First-principles data

Bi at the Σ7 symmetric tilt GB with (321) boundary plane and [-111] rotation axis in fcc Au, on the Au site under the strongest compression, 1 solute/0.95 nm² by r²SCAN (remark: this method missed its lab check) => E_seg relative to a substitutional site in bulk Au (negative if bound) -0.08 eV